Simulation summary

The reaction O-[C3H9Si]* + CoCp2 → O-Co(C5H5)* + [C3H9Si]C5H5 (CoCp2 = bis(cyclopentadienyl)cobalt) at a full inhibitor layer of (dimethylamino)trimethylsilane (bound by SiMe3(NMe2) + H* → SiC3H9* + C2H7N; 2.8 per nm²) on amorphous SiO2 surface bearing 4.1 OH groups per nm² (in-plane cell area 1.45 nm², pressure of the gas 10 Pa) was studied in transition-state theory on r²SCAN+rVV10 (remark: not checked against measurements; from a constrained structure, not a true saddle; one patch of a glass that a learned potential made; the final products' energy is unknown; the slab has a lower form; with estimated vibrations), where its log10 of the net rate per site in s⁻¹, ignoring competing reactions (150 °C) equals -37.4, its log10 of the net rate per site in s⁻¹, ignoring competing reactions (250 °C) equals -30.5 and its log10 of the net rate per site in s⁻¹, ignoring competing reactions (350 °C) equals -25.7.